compound & case & functional & remark & standard Gibbs energy change at 25 °C [kJ/mol] \\
\hline
aqueous conversion of [Fe(C2H5O7P2)(OH)(H2O)3]⁻ (octahedral, sextet, ligand bound by 2 phosphoryl O, protonated at alcohol O and phosphoryl O) to [Fe(C2H6O7P2)(OH)2(H2O)2]⁻ (octahedral, sextet, ligand bound by 2 phosphoryl O, protonated at alcohol O and phosphoryl O ×2) & balanced by liquid water; ligand, in any protonation state: 1-hydroxyethane-1,1-diphosphonate & LC-ωPBE-D3(BJ)/SMD//B3LYP-D4 with no outer waters & not checked against measurements & 24.6 \\
aqueous conversion of [Cd(C2H8N2)(H2O)4]²⁺ (octahedral, singlet, ligand bound by 2 amine N) to [Cd(C2H8N2)(H2O)2]²⁺ (tetrahedral, singlet, ligand bound by 2 amine N) & balanced by liquid water; ligand, in any protonation state: ethylenediamine & PBE0-D3(BJ)/SMD//B3LYP-D4 with no outer waters & not checked against measurements & 15.5 \\
aqueous conversion of [In(C3H2O4)(OH)(H2O)3] (octahedral, singlet, ligand bound by 2 carboxyl O) to [In(C3H3O4)(OH)2(H2O)3] (octahedral, singlet, ligand bound by 1 carboxyl O, protonated at carboxyl O) & balanced by liquid water; ligand, in any protonation state: malonate & LC-ωPBE-D3(BJ)/SMD//B3LYP-D4 with no outer waters & not checked against measurements & 36.6 \\
aqueous conversion of [Pb(HO2)(H2O)4]⁺ (roughly square pyramidal, singlet, ligand bound by 1 O, protonated at O) to [Pb(HO2)(H2O)3]⁺ (seesaw, singlet, ligand bound by 1 O, protonated at O) & balanced by liquid water; ligand, in any protonation state: peroxide & ωB97M-V/SMD//B3LYP-D4 with no outer waters & not checked against measurements & -9.0 \\
aqueous conversion of [Zn(C2H4NO2)2(H2O)2] (octahedral, singlet, ligand bound by 2 amine N and 2 carboxyl O) to [Zn(C2H4NO2)2(H2O)] (trigonal bipyramidal, singlet, ligand bound by 2 amine N and 2 carboxyl O) & balanced by liquid water; ligand, in any protonation state: glycinate & ωB97M-V/SMD//B3LYP-D4 with no outer waters & not checked against measurements & -1.8 \\
aqueous conversion of [Ce(H2O)9]⁴⁺ (tricapped trigonal prismatic, singlet) to [Ce(H2O)8]⁴⁺ (square antiprismatic, singlet) & water gained or lost referenced to the liquid & r²SCAN-D4/SMD//B3LYP-D4 with no outer waters & not checked against measurements & 8.8 \\
aqueous conversion of [Hg(OH)(H2O)2]⁺ (distorted T-shaped, singlet) to [Hg(OH)(H2O)]⁺ (linear, singlet) & water gained or lost referenced to the liquid & ωB97M-V/SMD//B3LYP-D4 with no outer waters & not checked against measurements & 2.3 \\
aqueous conversion of [SiO(C6H4O2)(OH)2]²⁻ (tetrahedral, singlet, ligand bound by 1 phenolic O) to [Si(C6H4O2)(OH)4]²⁻ (trigonal bipyramidal, singlet, ligand bound by 1 phenolic O) & balanced by liquid water; ligand, in any protonation state: catecholate & ωB97M-V/SMD//B3LYP-D4 with 12 explicit outer waters and a learned potential's vibrations & not checked against measurements; unsure by about 10 kJ/mol & 27.0 \\
the aqueous conversion of [RuO(HO2)2(O2)(H2O)] (trigonal bipyramidal, triplet, ligand bound by 3 O, protonated at O ×2) to [RuO(HO2)2(O2)(H2O)2] (octahedral, triplet, ligand bound by 3 O, protonated at O ×2) & balanced by liquid water; ligand, in any protonation state: peroxide & LC-ωPBE-D3(BJ)/SMD//B3LYP-D4 with no outer waters & not checked against measurements; a ligand is largely a radical, so the oxidation state is only formal & 15.7 \\
aqueous conversion of [InI(H2O)5]²⁺ (octahedral, singlet) to [InI(H2O)6]²⁺ (pentagonal bipyramidal, singlet) & water gained or lost referenced to the liquid & LC-ωPBE-D3(BJ)/SMD//B3LYP-D4 with no outer waters & not checked against measurements & 24.2 \\
aqueous conversion of [WO(O2)2(OH)(H2O)]⁻ (distorted pentagonal bipyramidal, singlet, ligand bound by 4 O) to [WO(O2)2(OH)]⁻ (pentagonal pyramidal, singlet, ligand bound by 4 O) & balanced by liquid water; ligand, in any protonation state: peroxide & LC-ωPBE-D3(BJ)/SMD//B3LYP-D4 with no outer waters & not checked against measurements & -4.1 \\
aqueous conversion of [Co(C2H3N3)(H2O)5]³⁺ (octahedral, singlet, ligand bound by 1 ring N, protonated at ring N) to [Co(C2H4N3)(OH)(H2O)4]³⁺ (octahedral, quintet, ligand bound by 1 ring N, protonated at ring N ×2) & balanced by liquid water; ligand, in any protonation state: 1,2,4-triazole & r²SCAN-D4/SMD//B3LYP-D4 with no outer waters & not checked against measurements & 44.6 \\
the aqueous conversion of [Ga(C6H4O2)2(H2O)]⁻ (trigonal bipyramidal, singlet, ligand bound by 4 phenolic O) to [Ga(C6H4O2)2]⁻ (tetrahedral, singlet, ligand bound by 4 phenolic O) & balanced by liquid water; ligand, in any protonation state: catecholate & PBE0-D3(BJ)/SMD//B3LYP-D4 with no outer waters & not checked against measurements & -0.6 \\
aqueous conversion of [Cu(C5H7NO4)(H2O)3] (square pyramidal, doublet, ligand bound by 1 amine N and 1 carboxyl O) to [Cu(C5H7NO4)(H2O)2] (square pyramidal, doublet, ligand bound by 1 amine N and 2 carboxyl O) & balanced by liquid water; ligand, in any protonation state: L-glutamate & ωB97M-V/SMD//B3LYP-D4 with no outer waters & not checked against measurements & 1.3 \\
aqueous conversion of [Ce(C4H4O6)(H2O)6]²⁺ (square antiprismatic, singlet, ligand bound by 1 alcohol O and 1 carboxyl O, protonated at alcohol O and carboxyl O) to [Ce(C4H4O6)(H2O)6]²⁺ (capped square antiprismatic, singlet, ligand bound by 1 alcohol O, 1 alcohol OH and 1 carboxyl O, protonated at carboxyl O and coordinated alcohol O) & ligand, in any protonation state: L-tartrate & r²SCAN-D4/SMD//B3LYP-D4 with no outer waters & not checked against measurements & 8.1 \\
aqueous conversion of [In(C3H2O4)(H2O)4]⁺ (octahedral, singlet, ligand bound by 2 carboxyl O) to [In(C3H2O4)(H2O)5]⁺ (capped trigonal prismatic, singlet, ligand bound by 2 carboxyl O) & balanced by liquid water; ligand, in any protonation state: malonate & r²SCAN-D4/SMD//B3LYP-D4 with no outer waters & not checked against measurements & 10.9 \\